Task: estimate the HSE06 result for HfRu2Sb2 (I4/mmm).
Answer: volume 19 Å^3/atom

Task: estimate the r2SCAN result for cubic MgHf$_3$N$_4$ (#221) (remark: without LO-TO splitting).
Answer: ω$_{max}$(Γ) 551 cm-1

Q: What does GLLB-SC give for rhombohedral ordered Mg$_{0.5}$Hg$_{0.5}$S (#166)?
A: The CBM effective mass is 0.31 mₑ.

Task: estimate the MACE-MPA-0 (machine-learned potential) result for rhombohedral ordered Mg$_{0.2}$Hg$_{0.8}$Se$_{0.4}$Te$_{0.6}$ (#160) (on the lattice of CdHg4Se2Te3) (remark: without LO-TO splitting).
Answer: ω$_{max}$(Γ) 242 cm-1

Q: What does SevenNet-0+D3(BJ) (machine-learned potential) give for rhombohedral Cd$_2$HgBe$_2$Se$_5$ (#160)?
A: The bulk elastic modulus is 59 GPa.

Q: What does PBEsol give for trigonal Ca$_2$TeCl$_2$ (#164) (on the lattice of Sr2TeCl2)?
A: The lowest q = 0 optical phonon frequency ν$_{opt}$ (minus sign if imaginary) is 80.44 cm-1, the mean clamped-ion dielectric constant is 4.333, the isotropically averaged refractive index n(λ → ∞) is 2.082 and the birefringence Δn (n$_e$ − n$_o$) is -0.134.

When unstrained BaO (Fm-3m) is measured, the band gap is 3.9 eV.
Task: estimate the HSE06 result for NiAs-type barium oxide (#194) (-3% biaxial strain in the (11-20) plane).
Answer: calculated energy gap 3.8 eV

Q: What does PBEsol give for CuAlSTe (I212121)?
A: The CBM effective mass is 0.18 mₑ.

Q: What does AM05 give for monoclinic CdInGaSe$_2$Te$_2$ (#5) (+2.4% uniaxial strain along [001], other dimensions held)?
A: The calculated E$_g$ (direct) is 0.926 eV.

Task: estimate the PET-OMAD-S (machine-learned potential) result for monoclinic Sc$_4$AsSb$_2$Bi (#10) (-3.6% biaxial strain in the (001) plane) (remark: without LO-TO splitting).
Answer: ω$_{max}$(Γ) 262 cm-1

Q: What does r2SCAN give for LaYAuGe (Amm2)?
A: The electrical resistivity at 300 K is 67 μΩ-cm.

Task: estimate the LDA result for orthorhombic WMoIrPt (#47).
Answer: N(E) within ~0.2 eV of E$_F$ 0.608 states/eV per atom and Fermi velocity averaged over the Fermi surface 4.915 10⁵ m/s

Q: What does r2SCAN give for tetragonal MgNa$_2$SiSe$_4$ (#121)?
A: The CBM effective mass is 0.27 mₑ.

Task: estimate the PBEsol result for Zn₃CaSeTeS₂ (Pmm2).
Answer: bulk elastic modulus 56 GPa

Q: What does PET-OMat-S (machine-learned potential) give for Ti2NbAlC2 (P63mc)?
A: The C44 is 125.5 GPa, the Poisson's ratio (Hill) is 0.206, the isotropic aggregate V$_P$ is 8.061 km/s, the transverse acoustic velocity v$_T$ in polycrystalline form is 4.904 km/s and the θ$_D$ from elastic constants is 684.8 K.

Task: estimate the PET-MAD-S 1.6 (machine-learned potential) result for monoclinic La$_2$Rh$_2$Ag (#10).
Answer: E$_{form}$ -0.6 eV atom⁻¹

Task: estimate the WC result for cubic VCo$_3$ (#221).
Answer: E$_{form}$ -0.2 eV atom⁻¹

Q: What does PBEsol give for monoclinic Cu$_2$HgSnS$_3$Te (#8)?
A: The E$_{form}$ is -0.3 eV atom⁻¹.

Q: What does PBEsol give for La2Pd3 (Immm)?
A: The lowest q = 0 optical phonon frequency ν$_{opt}$ (minus sign if imaginary) is 53.77 cm-1.

Task: estimate the mBEEF result for rhombohedral CdPtH$_6$ (#148).
Answer: volume 10 Å^3/atom

Task: estimate the PBEsol result for CeCuOS (P4/nmm).
Answer: lowest q = 0 optical phonon frequency ν$_{opt}$ (minus sign if imaginary) 72.34 cm-1

Q: What does r2SCAN+D3(BJ) give for rhombohedral Au$_2$SrSnCl$_6$ (#148)?
A: The E$_{form}$ is -1.2 eV atom⁻¹.

Task: estimate the HISS result for stannite Cu$_2$HgGeTe$_4$.
Answer: volume 28 Å^3/atom

Q: What does r2SCAN+D3(BJ)-ATM give for monoclinic CsVOCl$_4$ (#5)?
A: The mean clamped-ion dielectric constant is 3.073 and the isotropically averaged refractive index n(λ → ∞) is 1.753.